With RPA (VASP, free layers: 2, k points: 12, layers: 4), we obtain for O* on strained Al(111) (ε = +7.5%) an adsorption energy of oxygen at a coverage of 1/4 ML of -4.54 eV and a differential O adsorption energy from 1/4 to 1/2 ML of -5.12 eV.

With r²SCAN (VASP, unrelaxed, k points: 4, spin orbit: False), we obtain for In for Si in plane 4 (site 1, with 4 Si as neighbours) at a contact of amorphous Ti0.50Si0.50 on Si, sample 11 a segregation energy relative to the bulk of -0.76 eV and a ΦBn shift of 0.439 eV.

With LDA (CP2K, on a learned potential's structure, grid ry: 600, mesh ang: 28, transmission mesh ang: 130), we obtain for a Σ17(530) copper grain boundary a specific GB resistivity γ of 0.134 fΩ m².

Calculations on the Ru (10-14) grain boundary (structure 2) with O at interstitial site 2 with LDA (VASP, on a learned potential's structure, grain ang: 14, relaxed ang: 3) yield a segregation energy normalized by the number of defects of -2.39 eV.

Calculations on the (11-24) ruthenium grain boundary with LDA (CP2K, unrelaxed, basis: double-ζ polarised, transmission mesh ang: 130) yield a specific GB resistivity γ of 0.777 fΩ m².

With HSE06 (our DFT code, on a learned potential's structure, coarse mesh), we obtain for the Mo Σ13(134) grain boundary a grain boundary energy of 2.186 J/m^2.

With r²SCAN (VASP, unrelaxed, cells: 2), we obtain for substitutional P on Si site 5 (1 Ti and 4 Si neighbours) in plane 1 of the a-Ti0.50Si0.50/Si contact (wide sample 6) a segregation energy relative to the bulk of -0.4 eV and a ΦBn shift of -0.089 eV.

With HSE06 (CP2K, on relaxed structures, arrangements: 3), we obtain for Si hopping along Si²⁺-Si³⁺-O at a Si(110)/SiO2 interface, model B (entry 9: Si-Si 2.30 Å, Si-O-Si 127°) an E_f (relative to the atom in c-Si) of 4.71 eV.

Calculations on the Σ13(510) boundary of Mo with C segregated to the compact substitutional site with r²SCAN (our DFT code, on a learned potential's structure, mesh ang: 32) yield a segregation energy normalized by the number of defects of -1.39 eV and a grain boundary energy of 1.08 J/m^2.

With r²SCAN (our DFT code, free layers: 2, k points: 12, layers: 4), we obtain for oxygen on a monolayer of Rh on Ru on Rh(111) an adsorption energy of oxygen at a coverage of 1/4 ML of -1.98 eV and a differential O adsorption energy from 1/4 to 1/2 ML of -1.30 eV.

With HSE06 + SOC, we obtain for Ga for Ge in plane 1 (site 7, with 3 Ti, 2 Ge and 1 Si as neighbours) at a contact of amorphous Ti0.50(Si,Ge)0.50 on Si0.5Ge0.5, wide sample 3 a segregation energy relative to the bulk of -0.84 eV and a ΦBn shift of 0.056 eV.

Calculations on Sb substituting for Si in the film (site 22, 8 Ti and 2 Si neighbors) of the amorphous Ti0.50Si0.50/Si contact (wide sample 4) with r2SCAN meta-GGA yield a V_doped − V_undoped of 6.37 Å^3, an energy remaining after the dopant is removed of 0.0035 eV and an absolute value of the volume change that persists after the dopant is removed of 0.037 Å^3.

With r2SCAN meta-GGA, we obtain for a-Ti0.33(Si,Ge)0.67/Si0.5Ge0.5 interface model 1 with B_Ge in plane 2 (site 3, first shell of 1 Ge and 3 Si) a V_doped − V_undoped of -13.0 Å^3, an energy remaining after the dopant is removed of 0.0012 eV and an absolute value of the volume change that persists after the dopant is removed of 0.10 Å^3.

With HSE06 hybrid DFT, we obtain for the Si⁰→Si³⁺→O jump of hydrogen in Si(001)/SiO2 interface model B (entry 54: Si-Si distance 2.34 Å, Si-O-Si angle 153°) an E_f (relative to the atom in c-Si) of -0.01 eV, a net energy change on hopping of 0.04 eV and a migration energy of 1.22 eV.

Calculations on Sn_Si at the a-Ti0.33(Si,Ge)0.67/Si0.5Ge0.5 contact (sample 4, plane 3, site 1, neighbours: 3 Ge, 1 Si) with r2SCAN meta-GGA yield a V_doped − V_undoped of 7.09 Å^3, an energy remaining after the dopant is removed of 0.00047 eV and an absolute value of the volume change that persists after the dopant is removed of 0.082 Å^3.

With kinetic Monte Carlo on the mean of r²SCAN and BEEF-vdW, we obtain for oxygen on W(110), after 300 L of O2 at 600 K an O coverage of 1 ML.